Calculated properties

Calculations on Sc2TaNbN4O2 in Amm2 with HSEsol (remark: doubtful: it includes the strain energy of another functional's geometry) yield an energy of mixing ΔE_mix (reference states: ScNbN₂O and ScTaN₂O, both in space group Cmmm) of -0.081 meV/atom.